Calculations on the surface formed by adsorbing 14.2 Br per nm² on clean NiSi(010) (Miller indices in the Pnma cell whose shortest axis is b) (cell area 1.13 nm²) with r²SCAN+rVV10 (remark: a rebuilt layer, which a real surface needn't reach; the starting surface has a lower form) yield a no. of broken back bonds (whole cell) of 22.
With CCSD(T)//ωB97X-D3(BJ), we obtain for the H⁻ + IrH⁺ ion-pair channel of gas-phase IrH$_{2}$ under electron impact (remark: not checked against measurements) a thermodynamic threshold (T = 0 K) of 11.12 eV.
With r2SCAN, we obtain for an In atom (bonded to 5 O; 2.57 Å from the defect) at interstitial H (charge -1; as H on metal; nearest metals In at 1.7 Å, Ga at 2.4 Å, In at 2.6 Å, In at 3.1 Å and In at 3.2 Å) in InGaZnO$_{4}$ in the amorphous state (remark: such values missed their lab check, which had only other elements; a learned potential made the glass; usually not the lowest form at this charge) a ¹¹⁵In NQCC (C_Q) of -211 MHz and an electric-field-gradient (EFG) asymmetry η of 0.73.
With r2SCAN, we obtain for Zn/Ti co-doped rocksalt GaN with 16.7% Zn and 16.7% Ti on the cation sites (fully relaxed Ga$_{32}$Zn$_{8}$Ti$_{8}$N$_{48}$ supercell, one special quasi-random structure) (remark: the same calculation in r2SCAN+rVV10 missed its lab check) a total energy difference with respect to the wurtzite phase of 629.6 meV per formula unit.
With r²SCAN+rVV10, we obtain for a 4-atom Co cluster on Ru(0001) (lowest heaped or upright form) a minimum Co–Co distance within the cluster of 2.32 Å, a nearest-neighbor distance to a surface Ru atom of 2.46 Å, an overall charge state of the cluster from Bader charge analysis of 0.50 e, a net Hirshfeld spin moment of the cluster of 8.6 μ_B and a cluster–support adhesion energy, E$_{adh}$ (gas-phase cluster fixed in the adsorbed geometry as reference, positive for binding) of 9.08 eV.
With HSE06 ΔSCF on r²SCAN+rVV10 geometries, we obtain for a surface Al atom (bonded to 3 N, and to Br of the adsorbate; 0.1 Å above the adsorbate-free surface's top heavy atom) beside reacted HBr (split into Br (on Al) and H (on N)) on clean (10$\bar{1}$0) surface of AlN (θ = 1.08 nm⁻²) (remark: its lab check passed, but had no case like this; other products may be lower) a ΔE$_{B}$(Al 2p3/2) relative to the substrate line of 0.81 eV.
Calculations on the SiH$_{2}$(OH)-Ge(SiH$_{3}$)$_{3}$ + CH3C(O)OOH reaction in water (Si-Ge bond oxidation, cluster model of SiGe) (microsolvated by 3 additional H2O, c(etchant) = 1 mol/L, oxidation in multiple steps) with ωB97M-V/SMD//B3LYP-D4 (remark: this method missed its lab check; ωB97M-V's barriers for Ge and SiGe are far above those from measured etch rates) yield a free energy of activation ΔG$_{act}$ (25 °C, max. rise from reactants or any prior minimum) of 75.6 kJ mol⁻¹, a log10 of the pseudo-first-order Eyring rate constant per bond in s⁻¹ at 25 °C and 1 mol/L etchant of -0.4 and a log_10 of the per-bond second-order Eyring rate constant (M⁻¹ s⁻¹) at 25 °C in the dilute limit of -0.4.
Calculations on dissociative electron attachment to gas-phase GaFCl$_{2}$ yielding F⁻ and GaCl$_{2}$ with ωB97M-V//ωB97X-D3(BJ) (remark: not checked against measurements) yield a thermodynamic threshold (T = 0 K) of 1.81 eV.